ε-indium(II) selenide, Sc(Se) defect (site 2 of 2), 1 in every 16 substituted; r2SCAN+rVV10; lattice constant a: 4.019 Å; lattice constant c: 16.45 Å; mean distance from the doped site to its 3 nearest neighbours: 2.801 Å; change in volume per atom: -2.255 %
D022 NbPd3 (I4/mmm), Hf substituting for Nb, 1 in 9; r²SCAN; lattice constant a: 3.909 Å; lattice constant c: 8.029 Å; mean distance from the doped site to its 12 nearest neighbours: 2.811 Å; change in volume per atom: 0.435 %